First-principles data

At the DD-r2SCANH with spin-orbit coupling level, Li2BaGeS4 (I-42m) shows a DD-r2SCANH minimum direct gap minus fundamental gap of 0.00 eV. According to DD-r2SCANH with spin-orbit coupling, NaLi$_2$GaP$_2$ (I-42d, #122) has a DD-r2SCANH minimum direct gap minus fundamental gap of 0.00 eV. At the DD-r2SCANH level, γ-dicalcium silicate (Pnma, #62) shows a DD-r2SCANH minimum direct gap minus fundamental gap of 0.13 eV. According to DD-r2SCANH with spin-orbit coupling, SnWO$_4$ (tin tungstate) (C2, #5) has a DD-r2SCANH minimum direct gap minus fundamental gap of 0.65 eV. According to DD-r2SCANH, V$_2$O$_5$ (vanadium pentoxide) (C2/m, #12) has a DD-r2SCANH minimum direct gap minus fundamental gap of 0.41 eV. According to DD-r2SCANH with spin-orbit coupling, Au$_4$SeS (P-43m, #215) has a DD-r2SCANH minimum direct gap minus fundamental gap of 0.00 eV. At the DD-r2SCANH level, α-LiNH2 (I-4) shows a DD-r2SCANH minimum direct gap minus fundamental gap of 0.19 eV. At the DD-r2SCANH with spin-orbit coupling level, Ca$_2$Zn$_2$P$_2$Te (R-3m, #166) shows a DD-r2SCANH minimum direct gap minus fundamental gap of 0.01 eV.